Simulation summary

formula & symmetry & theory & result \\
\hline
Ba5Si2Bi & I4/mcm & r2SCAN & EFG V$_{zz}$ (Si) 3.44 ×10²¹ V/m²; asymmetry parameter η of the Si EFG tensor 0.10; EFG V$_{zz}$ (Bi) 17.8 ×10²¹ V/m²; asymmetry parameter η of the Bi EFG tensor 0.00; magnitude of the Bi quadrupole coupling constant 182 MHz; position of the highest-frequency peak in the bismuth NQR spectrum 30.3 MHz \\
orthorhombic Ba$_{2}$MgScSe$_{5}$ & Cmc2$_{1}$ & r²SCAN+rVV10 & EFG V$_{zz}$ (Mg) 1.77 ×10²¹ V/m²; asymmetry parameter η of the Mg EFG tensor 0.14; magnitude of the Mg quadrupole coupling constant 8.49 MHz; position of the highest-frequency peak in the magnesium NQR spectrum 2.54 MHz; EFG V$_{zz}$ (Sc) 1.96 ×10²¹ V/m²; asymmetry parameter η of the Sc EFG tensor 0.92 \\
CaRhAs & P213 & r2SCAN & EFG V$_{zz}$ (As) 5.56 ×10²¹ V/m²; asymmetry parameter η of the As EFG tensor 0.00; magnitude of the As quadrupole coupling constant 41.8 MHz; position of the highest-frequency peak in the arsenic NQR spectrum 20.9 MHz \\
SrNi2In & Pmma & r2SCAN & EFG V$_{zz}$ (Sr) 1.78 ×10²¹ V/m²; asymmetry parameter η of the Sr EFG tensor 0.72; magnitude of the Sr quadrupole coupling constant 13.1 MHz; position of the highest-frequency peak in the strontium NQR spectrum 2.09 MHz; EFG V$_{zz}$ (In) -8.59 ×10²¹ V/m²; asymmetry parameter η of the In EFG tensor 0.90 \\
rhombohedral Ca$_{3}$ScRh$_{8}$ & R3m & r2SCAN & EFG V$_{zz}$ (Sc) -0.25 ×10²¹ V/m²; asymmetry parameter η of the Sc EFG tensor 0.00; magnitude of the Sc quadrupole coupling constant 1.35 MHz; position of the highest-frequency peak in the scandium NQR spectrum 0.288 MHz \\
monoclinic LiBi$_{4}$Nb$_{3}$O$_{14}$ & C2/c & r2SCAN & EFG V$_{zz}$ (Li) -0.195 ×10²¹ V/m²; asymmetry parameter η of the Li EFG tensor 0.07; magnitude of the Li quadrupole coupling constant 0.189 MHz; position of the highest-frequency peak in the lithium NQR spectrum 0.094 MHz \\
orthorhombic LuCuO$_{3}$ & Pnma & r2SCAN & EFG V$_{zz}$ (Lu) -12.5 ×10²¹ V/m²; asymmetry parameter η of the Lu EFG tensor 0.81; magnitude of the Lu quadrupole coupling constant 1054 MHz; position of the highest-frequency peak in the lutetium NQR spectrum 210 MHz; EFG V$_{zz}$ (Cu) -14.5 ×10²¹ V/m²; asymmetry parameter η of the Cu EFG tensor 0.03 \\
orthorhombic La$_{2}$Al$_{2}$Si & Cmcm & r2SCAN & EFG V$_{zz}$ (Si) -0.89 ×10²¹ V/m²; asymmetry parameter η of the Si EFG tensor 0.25 \\
orthorhombic La$_{3}$AgO & Pnma & r²SCAN+rVV10 & EFG V$_{zz}$ (Ag) 4.61 ×10²¹ V/m²; asymmetry parameter η of the Ag EFG tensor 0.85; EFG V$_{zz}$ (O) 0.83 ×10²¹ V/m²; asymmetry parameter η of the O EFG tensor 0.58; magnitude of the O quadrupole coupling constant 0.513 MHz; position of the highest-frequency peak in the oxygen NQR spectrum 0.146 MHz \\
trigonal MgAu$_{2}$ZnAl & P3m1 & r2SCAN & EFG V$_{zz}$ (Mg) 2.78 ×10²¹ V/m²; asymmetry parameter η of the Mg EFG tensor 0.00; magnitude of the Mg quadrupole coupling constant 13.4 MHz; position of the highest-frequency peak in the magnesium NQR spectrum 4.02 MHz; EFG V$_{zz}$ (Zn) -6.35 ×10²¹ V/m²; asymmetry parameter η of the Zn EFG tensor 0.00 \\
tetragonal SrO$_{2}$ & P4$_{2}$/mnm & r2SCAN & EFG V$_{zz}$ (Sr) 9.19 ×10²¹ V/m²; asymmetry parameter η of the Sr EFG tensor 0.61; magnitude of the Sr quadrupole coupling constant 67.8 MHz; position of the highest-frequency peak in the strontium NQR spectrum 10.9 MHz; EFG V$_{zz}$ (O) 29.2 ×10²¹ V/m²; asymmetry parameter η of the O EFG tensor 0.05 \\
Sc2WCo5B2 & P4/mbm & r2SCAN & EFG V$_{zz}$ (Sc) 2.63 ×10²¹ V/m²; asymmetry parameter η of the Sc EFG tensor 0.26; magnitude of the Sc quadrupole coupling constant 14.0 MHz; position of the highest-frequency peak in the scandium NQR spectrum 2.97 MHz; EFG V$_{zz}$ (W) -14.6 ×10²¹ V/m²; asymmetry parameter η of the W EFG tensor 0.00 \\
tetragonal NbCuSi$_{2}$ & P4/nmm & r2SCAN & EFG V$_{zz}$ (Nb) -2.68 ×10²¹ V/m²; asymmetry parameter η of the Nb EFG tensor 0.00; magnitude of the Nb quadrupole coupling constant 20.7 MHz; position of the highest-frequency peak in the niobium NQR spectrum 3.46 MHz; EFG V$_{zz}$ (Cu) 1.78 ×10²¹ V/m²; asymmetry parameter η of the Cu EFG tensor 0.00 \\
orthorhombic FrZn$_{2}$HP$_{2}$O$_{8}$ & Cmce & r2SCAN & EFG V$_{zz}$ (H) 0.43 ×10²¹ V/m²; asymmetry parameter η of the H EFG tensor 0.55; magnitude of the H quadrupole coupling constant 0.029 MHz; position of the highest-frequency peak in the hydrogen NQR spectrum 0.026 MHz; EFG V$_{zz}$ (P) 2.02 ×10²¹ V/m²; asymmetry parameter η of the P EFG tensor 0.06 \\
monoclinic VMnFe$_{4}$ & P2/c & r2SCAN & EFG V$_{zz}$ (V) 1.65 ×10²¹ V/m²; asymmetry parameter η of the V EFG tensor 0.12; magnitude of the V quadrupole coupling constant 2.07 MHz; position of the highest-frequency peak in the vanadium NQR spectrum 0.443 MHz; EFG V$_{zz}$ (Mn) 0.84 ×10²¹ V/m²; asymmetry parameter η of the Mn EFG tensor 0.24 \\
tetragonal TiPd$_{9}$Al$_{2}$ & P4/mmm & r2SCAN & EFG V$_{zz}$ (Ti) -0.16 ×10²¹ V/m²; asymmetry parameter η of the Ti EFG tensor 0.00; magnitude of the Ti quadrupole coupling constant 0.985 MHz; position of the highest-frequency peak in the titanium NQR spectrum 0.211 MHz; EFG V$_{zz}$ (Al) 0.05 ×10²¹ V/m²; asymmetry parameter η of the Al EFG tensor 0.00 \\